Computed values

According to r²SCAN, the La8NaH8S6(0001) surface in R-3m (same facet, different termination) has a surface energy of 0.84 J/m2.

At the r2SCAN+rVV10 level, Re4Li4O7SF16 in Pm shows a density of 5.07 g/cm³, an energy above competing phases of 19 meV/atom and a cohesive energy of 4.70 eV/atom.

At the r²SCAN level, Pr2Ni2In in P4/mbm shows a density of 7.77 g/cm³, an energy above competing phases of 23 meV/atom and a states at Fermi level of 0.63 per eV per atom.

According to r2SCAN+rVV10, ordered Hg0.5Zn0.5Se0.5S0.5 in P3m1 has a magnetic moment of 0.00 μB/atom.

According to r²SCAN, Hg3Nb2Ta4C3 in P-3m1 has a volume of 15.9 Å³/atom.

At the r2SCAN+rVV10 level, SrCsBr3 in Pnma shows a density of 3.84 g/cm³ and a cohesive energy of 3.72 eV/atom.

At the r²SCAN level, NdMgSnSb in P4/nmm (remark: 4f moments left out) shows a magnetic moment of 0.00 μB/atom.

At the VASP (PBE) level, −1.5%-strained Si(111) terminated with Br, CN and OCH3 in a 1:1:1 ratio shows a grafting energy of -0.387 eV per site, an ionisation potential of 5.68 eV and an electron affinity of 5.24 eV.

At the r²SCAN level, Ta2RuCuS4 in P-1 shows a formation energy of -0.82 eV/atom.

At the r2SCAN+U level, TlBiMoO6 in Cm shows a density of 7.43 g/cm³ and an energy above competing phases of 55 meV/atom.

According to r2SCAN with independent particles and HSE06's gap, at 589 nm, LiYF4 in I41/a (gap: HSE06, wavelength: 589, thickness: 500) has a refractive index at 589 nm, if that lies below the direct gap of 1.49 and a birefringence at 589 nm, if that lies below the direct gap of 0.013.

According to r²SCAN, MoDy2SiO8 in I-4m2 (remark: 4f moments left out) has a magnetic moment of 0.00 μB/atom.

At the r2SCAN+rVV10 level, Ca3SiO in Pnma shows a formation energy of -1.68 eV/atom.

At the r²SCAN level, the Sn2Pt2Ac(101) surface in I4/mmm shows a work function of 3.02 eV.

According to our DFT code (PBEsol), GaAs: GaAs with 3 As removed, in charge state −1, structure 390423 has an energy from the start of -0.68 eV.

At the r2SCAN+rVV10 level, MgKCl3 in Pnma shows a formation energy of -2.29 eV/atom.

According to r2SCAN+rVV10, the AcOF(0001) surface in R-3m has an ionization potential of 5.46 eV.

According to our DFT code (r2SCAN), SiGe:Ga (35% Ge, N_Ga = 10^19.4 cm⁻³, T_growth = 400 °C) (remark: in holes, at the solubility limit) has a log10 of the doping limit per cm³ of 19.60.

According to r2SCAN+rVV10, LiSrF3 in Pm-3m has a magnetic moment of 0.00 μB/atom.

According to PBE, LaPd in Fm-3m has a volume of 27.7 Å³/atom.

According to r²SCAN, SnRb2TeO6 in R3 has a volume of 16.7 Å³/atom.

According to r²SCAN, Al3Re4Si5 in Pmm2 has a volume of 13.3 Å³/atom.

As measured, Ga2CdS4 (I-4) has a smallest direct gap of 3.44 eV (optical absorption). At the HSE06 level, Ga2CdS4 in I-42m shows a computed least direct gap of 2.87 eV.

At the r²SCAN level, TmPtIn in P-62m (remark: 4f moments left out) shows a magnetic moment of 0.00 μB/atom.